Computed values

formula & symmetry & case & theory & remark & result \\
\hline
ZrTe2 & - & sheet & MS2 & - & electron work function 5.01 eV \\
tetragonal Na2NiO2 & I4/mmm & - & r2SCAN0 & - & computed bandgap energy 5.28 eV \\
WSSe & P-6m2 & - & r²SCAN & - & effective mass of electrons 0.44 m₀ \\
GaB4P5 & Cm & +1.2% shear strain between [001] and [010] & GGA-PBE & - & average nearest-neighbor distance 2.009 angstrom; d_min(B–first shell) 1.961 angstrom; longest B–X distance (X = first-shell neighbor) 2.029 angstrom \\
lautite (CuAsS) & Pnma & +1.5% biaxial strain in the (001) plane & GGA-PBEsol & - & longest S–X distance (X = first-shell neighbor) 2.288 angstrom; (001) out-of-plane strain -1.822 % \\
monoclinic InAl3NAs3 & Cm & - & GGA-PBEsol & - & volume 20.1 A^3/atom \\
InS & - & sheet, uniaxially strained by -2.4% along a shortest lattice vector & r²SCAN & doubtful & hole eff. mass (directional harmonic avg.) 2.671 m₀ \\
hexagonal Ag4CuAl5 & P-6m2 & +3.38% [11-20]/[0001] shear strain & GGA-PBE & - & density of states within about 0.2 eV of the Fermi energy 0.265 states/eV per atom \\
ZrHf3O8 & Pmm2 & - & HSE06 & - & computed bandgap energy 6.03 eV \\
NiSi2 & Fm-3m & -0.75% uniaxial strain along [110] & GGA-PBE & - & computed bandgap energy 0.00 eV \\
InAlAsSb & Pmm2 & - & GGA-PBE & - & volume 29.9 A^3/atom \\
orthorhombic BaCaSi4 & C2221 & biaxial ε∥ = +2.25%, (010) plane & GGA-PBEsol & - & lattice parameter a 9.309 angstrom; cell length b 9.192 angstrom; length of lattice vector c 6.670 angstrom; density ρ 3.372 g/cm³; average nearest-neighbor distance 2.665 angstrom; d_min(Ba–first shell) 3.261 angstrom \\